First-principles data

Calculations on an ordered monolayer of the alkyne C12H5F17 (C-H* + R-C≡CH → C-CH=CHR*, R = 1H,1H,2H,2H-perfluorodecyl) on diamond(111), with one H on each top C atom with rev-vdW-DF2 (remark: not checked against measurements; a small difference, which magnifies errors) yield a reaction energy per added molecule (on going from 2.61 to 3.04 per nm², negative if favourable) of -2.5 eV and a reaction energy per added molecule (on going from 3.04 to 3.65 per nm², negative if favourable) of -1.5 eV.